Simulation summary

According to r²SCAN, the W_Ru + H_i defect complex in Ru (P6_3/mmc) (96-site supercell, 3.57 Å apart, sharing 2 host neighbours, H beside 6 Ru) (remark: not checked against measurements) has a binding energy (positive for attraction) of 0.020 eV.

According to r²SCAN, the Ru_Mo + O_i defect complex in Mo (Im-3m) (108-site supercell, 2.75 Å apart, sharing no host neighbours, O beside 5 Mo) (remark: not checked against measurements; the interaction reaches far, so further shells and periodic images may matter) has a binding energy (positive for attraction) of 0.203 eV.